Calculated properties

According to r2SCAN, Ga2IrRhLi4 (space group No. 115) has a D(E_F) of 0.29 per eV per atom.
According to r2SCAN, Ti8IrPd3 (space group P4/mmm) has a D(E_F) of 0.57 per eV per atom.
At the r2SCAN+rVV10 level, La3CSb (space group P63/mmc) shows a D(E_F) of 0.72 per eV per atom.
At the r2SCAN level, Au5PdY6 (space group No. 65) shows a D(E_F) of 0.53 per eV per atom.
According to r2SCAN, Pt2FeV (space group No. 123) has a D(E_F) of 0.56 per eV per atom.
At the r2SCAN level, AgCu7 (space group No. 123) shows a D(E_F) of 0.31 per eV per atom.
At the r2SCAN level, Sn3MgBa (space group No. 107) shows a D(E_F) of 0.38 per eV per atom.
At the r2SCAN level, Ga3Ir4La2Sb (space group No. 115) shows a D(E_F) of 0.43 per eV per atom.
According to r2SCAN+rVV10, rock-salt scandium monoantimonide (space group No. 225) has a D(E_F) of 0.15 per eV per atom.
According to r2SCAN, Y5MgIn3 (space group P63/mcm) has a D(E_F) of 0.56 per eV per atom.
At the r2SCAN level, SrPdCuAl5 (space group Imm2) shows a D(E_F) of 0.25 per eV per atom.
According to r2SCAN, Sc6SeS5 (space group No. 12) has a D(E_F) of 0.47 per eV per atom.
According to r2SCAN, Pd5YCaSi2 (space group No. 123) has a D(E_F) of 0.48 per eV per atom.
According to r2SCAN, InTi5S8 (space group C2/m) has a D(E_F) of 0.41 per eV per atom.
At the r2SCAN level, PtNbHf2 (space group No. 123) shows a D(E_F) of 0.78 per eV per atom.
According to r2SCAN, Al4CuZr2 (space group No. 63) has a D(E_F) of 0.46 per eV per atom.
At the r2SCAN level, In3RuSc6 (space group No. 11) shows a D(E_F) of 0.51 per eV per atom.
At the r2SCAN level, Pd2MgLa2 (space group No. 127) shows a D(E_F) of 0.66 per eV per atom.
According to r2SCAN, RhSc2Si3 (space group No. 194) has a D(E_F) of 0.29 per eV per atom.
At the r2SCAN level, InNbTa (space group No. 107) shows a D(E_F) of 0.65 per eV per atom.
At the r2SCAN+rVV10 level, Y2Ag3GeTe6 (space group C2/m) shows a D(E_F) of 0.34 per eV per atom.
At the r2SCAN level, LaMg5Ge2 (space group Immm) shows a D(E_F) of 0.33 per eV per atom.
At the r2SCAN level, PtRhFe6 (space group No. 123) shows a D(E_F) of 0.51 per eV per atom.
At the r2SCAN level, Pb2PtNa (space group No. 63) shows a D(E_F) of 0.33 per eV per atom.